Computed values

Calculations on the bimolecular surface reaction of WOF4 and SiH3 adsorbates to WOF3 and SiH3F adsorbates on the (110) face of tungsten with r²SCAN+rVV10//rev-vdW-DF2 (remark: this method puts whole depositions too far uphill) yield a reaction energy for separately adsorbed reactants and products of -1.16 eV.

Calculations on the aqueous-phase oxidation of SiHF2-GeH3 (a model cluster for SiGe) with H2O2 at the Si-Ge bond (3 additional explicit water molecules, 1 M etchant, stepwise oxidation) with ωB97M-V/C-PCM//B3LYP-D4 (remark: this method missed its lab check; the change with temperature is unreliable; ωB97M-V's barriers for Ge and SiGe are far above those from measured etch rates) yield a log10 k (Eyring, per bond, k in s⁻¹, 80 °C, 1 M etchant) of 1.3.

With rev-vdW-DF2, we obtain for the reaction (Cp)* → CHCHCHCHCH* on Si-terminated TaSi2(10-12) (remark: this method missed its lab check) an activation energy (Ea) relative to the adsorbed reactant state of 1.09 eV.

Calculations on gaseous W(CO)4(NCMe)⁺ (cation of: (acetonitrile)tetracarbonyltungsten) with ωB97M-V//ωB97X-D3(BJ) yield a GS spin multiplicity of 2.

Calculations on (dimethylamino)dimethyl(octyl)silane adsorbed on bare (110) face of molybdenum (1.54 nm² supercell) with transition-state theory on r²SCAN+rVV10 (remark: crowded by its periodic images) yield an Arrhenius Ea for molecular desorption at 250 °C of 2.17 eV, a log10 of the desorption prefactor of the molecularly adsorbed species in s⁻¹ at 250 °C of 21.0, a log10 k_des (k_des in s⁻¹) for desorption of the intact molecule at 150 °C of -5.0, a log10 k_des (k_des in s⁻¹) for desorption of the intact molecule at 250 °C of 0.0, a log10 k_des (k_des in s⁻¹) for desorption of the intact molecule at 350 °C of 3.4 and a log10 k_des (k_des in s⁻¹) for desorption of the intact molecule at 450 °C of 5.8.

With ωB97X-D3(BJ), we obtain for gaseous SiCpF⁻ (doublet, rearranged, anion of: (cyclopentadienyl)fluorosilicon) (remark: the ion is at best metastable) a ZPE of 2.303 eV.

With RPBE, we obtain for Ru (hcp) sigma-7 (21-30)[0001] symmetric tilt boundary containing Sn (one segregated atom for every 0.61 nm² of boundary) (remark: the same calculation in r2SCAN missed its lab check) an energy change on moving the solute from a substitutional site in bulk Ru to the most stable segregation site of -1.50 eV.

With r²SCAN + T-matrix and Boltzmann transport, we obtain for V_O in monoclinic HfO2 [P21/c, monoclinic] (fourfold-coordinated O site, neutral, defect concentration 1×10²⁰ cm⁻³) (remark: this method missed its lab check; the host's anharmonic force constants fit less well than usual; a lower structure may have been missed; this charge state may not be the stable one) a mode-averaged phonon-defect scattering rate at ν = 1.5 THz of 0.85 ns⁻¹, a mode-averaged phonon-defect scattering rate at ν = 2 THz of 3.2 ns⁻¹, a mode-averaged phonon-defect scattering rate at ν = 3 THz of 15 ns⁻¹, a mode-averaged phonon-defect scattering rate at ν = 4 THz of 22 ns⁻¹, a mode-averaged phonon-defect scattering rate at ν = 6 THz of 18 ns⁻¹ and a mode-averaged phonon-defect scattering rate at ν = 8 THz of 18 ns⁻¹.

With GGA-PBEsol, we obtain for a 2-atom Mo cluster on Si(110), with one H on each top Si atom (lowest form found, including any reaction with the surface) (remark: the same calculation in r2SCAN+rVV10 missed its lab check; it reacts with the surface, and a lower structure may well be missing) a binding energy per atom relative to isolated adatoms (positive = bound) of 0.08 eV, an E/atom above the bulk metal of 2.36 eV and a binding energy per atom relative to free atoms (positive = bound) of 4.76 eV.

With HSE06 (partly with r²SCAN force constants) + T-matrix and Boltzmann transport, we obtain for As on O's site in alpha-Al2O3 [R-3c] (charge +5, As relaxed off the site, like an interstitial beside a vacancy, no free-carrier scattering, 1e20 defects/cm³) (remark: the same calculation in r2SCAN missed its lab check on dopants that give free carriers; the defect's scattering is probably a little low; rough, as an atom is too loosely held to be harmonic) a mode-averaged phonon-defect scattering rate at ν = 2 THz of 12 ns⁻¹, a mode-averaged phonon-defect scattering rate at ν = 3 THz of 290 ns⁻¹, a mode-averaged phonon-defect scattering rate at ν = 4 THz of 200 ns⁻¹, a mode-averaged phonon-defect scattering rate at ν = 6 THz of 350 ns⁻¹, a mode-averaged phonon-defect scattering rate at ν = 8 THz of 350 ns⁻¹ and a mode-averaged phonon-defect scattering rate at ν = 12 THz of 320 ns⁻¹.

Calculations on a pair of substitutional titanium (replacing iridium) and interstitial carbon atoms in Ir [Fm-3m, cubic] (separated by 4.31 Å, 1 host atom adjacent to both, 6 Ir around C, 108-site supercell) with r²SCAN yield an excess relaxation volume of the pair over the two separated defects combined of -0.1 Å³, a max. displacement of a matrix atom of 0.12 Å, a QTAIM atomic charge q(Ti) of 1.58 e, a minimum Ti-Ir distance of 2.65 Å, a displacement of Ti from the ideal lattice site of 0.01 Å and a QTAIM atomic charge q(C) of -0.61 e.

Calculations on the point defect N_O in InGaZnO4 [P2/m, monoclinic] (Cs-symmetry configuration with q = -1, row-wise Ga–Zn order) with r²SCAN yield an average distance between the defect N atom and 2 neighboring Ga atoms of 1.874 Å and a net integrated spin magnetization of 0 μ_B.

With DD-PBE0, we obtain for O interstitial in amorphous In2O3 (at a site where it rests at charge 0 as a peroxide ion, with O bonded to In at 2.24 Å, In at 2.37 Å, In at 2.47 Å, and O bonded to In at 2.28 Å, In at 2.29 Å, In at 2.31 Å) (remark: a learned potential made the glass; not checked against measurements, and a related check on crystals missed; a single hole may be bound too weakly; one site in one model) a transition level ε(0/-1) measured down from the CBM of 0.37 eV, a transition level ε(-1/-2) measured down from the CBM of 1.00 eV, an acceptor ionization energy (0/-1) of 2.38 eV and a transition level ε(-1/-2) measured from the VBM of 1.75 eV.

With harmonic transition-state theory on r²SCAN+rVV10//rev-vdW-DF2, we obtain for the reaction Rh(C2H4)2(acac)* → Rh(C2H4)2* + acac* on Rh(211) (acac: acetylacetonate) (remark: the same calculation in rev-vdW-DF2 missed its lab check on barriers; a pose with a barely broken bond is lower; the slab's lower magnetic state isn't used) a base-10 logarithm of the per-site reverse rate constant in s⁻¹ at 300 °C and unit coverages of -5.0.

With r²SCAN-D4//ωB97X-D3(BJ), we obtain for the Ir(O)H + O⁺ + 2e⁻ channel in the electron ionization of gas-phase IrO2H (remark: not checked against measurements) a thermodynamic threshold (T = 0 K) of 19.81 eV.

With LAK on r²SCAN geometries, we obtain for an O atom (bonded to 3 In and 1 Zn; 3.77 Å from the defect) at interstitial H (charge -1; as a hydroxyl; nearest metals In at 2.6 Å, Zn at 2.6 Å, In at 2.6 Å, Zn at 2.7 Å and In at 2.9 Å) in a-In-Zn-O (cation ratio In:Zn = 1:1) (remark: such values missed their lab check; a learned potential made the glass; it may ionize in a larger cell; metals trap two of the electrons, and in HSE06 such forms are almost never as stable as charge +1) a nuclear quadrupole coupling constant C_Q of ¹⁷O of -2.07 MHz.

Calculations on the point defect Va_Si in Si2N2O [Cmc21, orthorhombic] (total magnetization (μB): 0 for q = 0, 1 for q = -1, metastable minimum for q = 0) with DD-r²SCAN (remark: a lower electronic state was found; one charge is never the lowest (negative U); such values missed their lab check) yield an Eem for electron capture at q = 0 (vertical, if radiative) of 3.52 eV and a vertical valence-band-to-defect transition energy, initial charge 0 of 4.53 eV.

With transition-state theory on ωB97M-V//r²SCAN+rVV10, we obtain for the reaction Al(CH3)3(g) + H* → Al(CH3)2* + CH4(g) (exchange with a surface group; the molecule's C atom bonds to the surface group's H atom, and the rest of the molecule stays on the surface) at a surface P atom on InP(001)-2×2:H (a single H on every dimer, surface cell of 1.39 nm²) (remark: not checked against measurements) a lg(r/s⁻¹) per free surface site, gas → TS, 1 Torr, 400 °C of -0.4, a lg(r/s⁻¹) per free surface site, gas → TS, 1 Torr, 550 °C of -0.2, a lg(r/s⁻¹) per free surface site, gas → TS, 1 Torr, 700 °C of -0.1, a log10 k_ads→TS (k in s⁻¹) at 400 °C of 4.2, a log10 k_ads→TS (k in s⁻¹) at 550 °C of 5.7 and a log10 k_ads→TS (k in s⁻¹) at 700 °C of 6.8.

With ωB97M-V//ωB97X-D3(BJ), we obtain for the gas-phase dissociation SnCl(NMe2)⁺ → Sn(NMe2) + Cl⁺ (remark: not checked against measurements; a structure keeps a stray imaginary mode) a ΔE_diss(0 K) of 9.27 eV.

With GGA-PBEsol, we obtain for polar orthorhombic (Pca21) HfO2 with Sc on 6.25% of the cation sites and F on 3.12% of the anion sites (stress-free, one quasi-random Hf30Sc2O62F2 cell, uniform polarization reversal through the tetragonal structure) (remark: the same calculation in r2SCAN+rVV10 missed its lab check; real films switch at far lower fields) an Ec (intrinsic, max. path slope, forward) of 19.0 MV/cm and an intrinsic coercive field for backward switching, from the steepest slope of the energy path of 17.0 MV/cm.

Calculations on Al-doped Pbcn HfO2 (6.25 cat.% Al) with compensating O vacancies on 1.56% of O sites (fully relaxed, single Hf30Al2O63 SQS) with r²SCAN (remark: not checked against measurements) yield a smallest pseudocubic lattice constant of 4.889 Å, an intermediate pseudocubic lattice parameter of 5.193 Å and a largest of the three pseudocubic cell lengths of 5.697 Å.

With transition-state theory on rev-vdW-DF2//r²SCAN+rVV10, we obtain for bis(cyclopentadienyl)ruthenium adsorbed on a full inhibitor layer of trimethoxy(propyl)silane (bound by Si(nPr)(OMe)3 + H* → SiC5H13O2* + CH4O; 2.8 per nm²), less one molecule per cell, on amorphous SiO2 with 4.1 OH per nm² (1.45 nm² cell) (remark: not checked against measurements; one patch of a glass that a learned potential made; the slab has a lower form; with estimated vibrations) an Arrhenius Ea for molecular desorption at 250 °C of 0.55 eV, a log10 k_des (k_des in s⁻¹) for desorption of the intact molecule at 150 °C of 9.7, a log10 k_des (k_des in s⁻¹) for desorption of the intact molecule at 250 °C of 11.0 and a log10 k_des (k_des in s⁻¹) for desorption of the intact molecule at 350 °C of 11.8.

With ωB97M-V/C-PCM//B3LYP-D4, we obtain for the aqueous-phase reaction of HF2⁻ with SiH2F-SiH3 (Si cluster model) that breaks the Si-Si bond (3 additional explicit water molecules, 1 M etchant, associative pathway, not the lowest path found) (remark: this method missed its lab check; rough, as a constrained structure stands in for a saddle) a largest free energy barrier at 25 °C measured from the reactants or any preceding minimum of 73.3 kJ mol⁻¹.

Calculations on the gas-phase reaction Zr(OtBu)4 → Zr(OH)(OtBu)3 + Me2C=CH2 with transition-state theory on ωB97M(2)//PBE0-D3(BJ) (remark: not checked against measurements) yield a log10 of the high-pressure-limit unimolecular rate constant k∞ in s⁻¹ at 200 °C of -15.6, a log10 of the high-pressure-limit unimolecular rate constant k∞ in s⁻¹ at 300 °C of -10.7 and a log10 of the high-pressure-limit unimolecular rate constant k∞ in s⁻¹ at 400 °C of -7.2.

Calculations on the band of the O-H stretch of weakly hydrogen-bonded OH bonded to Al (the higher in wavenumber of 2 such; one mode per cell) on AlN(0001) with 0.75 ML OH and 0.25 ML H2O on the top-layer Al atoms (cell area 1.0 nm²) with rev-vdW-DF2 (remark: the slab has an unscreened polarization field) yield an average interatomic distance in the bonds that stretch of 0.972 Å.

Calculations on Sn-doped polar orthorhombic (Pca2_1) HfO2 with Sn on 6.25% of the cation sites and uncompensated vacancies on 3.12% of the O sites (cell relaxed to zero stress, single Hf30Sn2O62 SQS, all units switched together via the tetragonal structure) with HSE06 on r²SCAN+rVV10 geometries (remark: the tetragonal structure is distorted) yield a calculated energy band gap (at the transition state) of 3.94 eV.

With HSE06-D3(BJ)//r²SCAN+rVV10 with a CCSD(T) cluster correction, we obtain for the etch step (*Si)2GeCl2 + Cl2(g) → (*Si)GeCl3 + *SiCl (Cl2 breaking the Ge-Si back bond; once the site has reacted with 1 Cl2) on Si0.5Ge0.5(100)-(2×1) with one Cl per dimer atom (one Ge at the site coordinated before the step to Cl at 2.14 and 2.24 Å and Si at 2.37 and 2.46 Å, 1.22 nm² simulation cell) (remark: not checked against measurements; includes the strain of a crowded layer; one random arrangement of the alloy) a reactant adsorption energy before reaction (negative means binding) of -0.21 eV and a reaction energy from the separated reactants to the product of -2.38 eV.

With HSE06, we obtain for the point defect Va_Si in β-Si3N4 (charge -1, spin 1/2, about C1 symmetry, nucleus: Si with 4 N at 1.73 to 1.74 Å, 3.92 Å from the atom with the most spin) (remark: the isotropic part lacks core polarization) a smallest-magnitude principal value of the ²⁹Si hyperfine tensor of 1.64 MHz, a median-magnitude eigenvalue of A(²⁹Si) of 3.00 MHz and a ²⁹Si HF tensor principal value Aii (largest in magnitude) of 3.30 MHz.

With r²SCAN + dilute-defect thermodynamics with r²SCAN vibrations, we obtain for the point defect Zr_i in ZrSi [Cmcm, orthorhombic] (interstitial void site, not a split interstitial, lowest-energy configuration found) (remark: not checked against measurements) a log10 of the equilibrium defect concentration per lattice site at 400 °C in the stoichiometric crystal of -64.2, a log10 ceq (per lattice site) at 400 °C, Si-rich by 0.2 at.% of -74.2 and a log10 ceq (per lattice site) at 400 °C, Zr-rich by 0.2 at.% of -50.1.

Calculations on the gas-phase ion-pair formation e⁻ + SiH2(vinyl) → SiH(vinyl)⁺ + H⁻ + e⁻ with PBE0-D3(BJ)//ωB97X-D3(BJ) (remark: not checked against measurements) yield a thermodynamic threshold (T = 0 K) of 10.39 eV.

With r²SCAN-D4/SMD//B3LYP-D4, we obtain for the reaction in water of the H2PO4⁻ anion with the silicon nitride model compound Si(NHSiH3)2F-NHSiH3 to break the Si–N bond (with 3 extra explicit water molecules and 1 M etchant, via an associative route) (remark: this method missed its lab check) a relative Gibbs energy of the pre-reactive complex (25 °C, separated reactants as zero) of 13.6 kJ mol⁻¹, a G(TS1) − G(separated reactants) for Si–O formation at 25 °C of 35.1 kJ mol⁻¹, a ΔG(INT1, adduct) at 25 °C relative to separated reactants of 13.0 kJ mol⁻¹, a ΔG‡(TS2, H transfer) measured from the separated reactants at 25 °C of 20.2 kJ mol⁻¹, a ΔG of the second intermediate vs. separated reactants (adduct, 25 °C) of -3.8 kJ mol⁻¹ and a Gibbs free energy change from the isolated reactants to transition state 3 (silicon–nitrogen bond scission) at 25 °C of -1.4 kJ mol⁻¹.

With r²SCAN+rVV10, we obtain for a freestanding (101)-oriented nonpolar Pbcn ZrO2 thin film with a thickness of 8 cation layers (pristine surface, indexed using lattice parameters 5.0, 5.6 and 5.2 Å) (remark: not checked against measurements; the Pbcn crystal isn't quite a minimum; the film left that phase as it relaxed, and what it became depends on the search) an interlayer spacing between cation layers 1 and 2 (numbered from the surface, averaged over both faces) of 0.960 Å, an interlayer spacing between cation layers 2 and 3 (numbered from the surface, averaged over both faces) of 2.596 Å, an interlayer spacing between cation layers 3 and 4 (numbered from the surface, averaged over both faces) of 1.086 Å and an interlayer spacing between cation layers 4 and 5 (numbered from the surface, averaged over both faces) of 2.520 Å.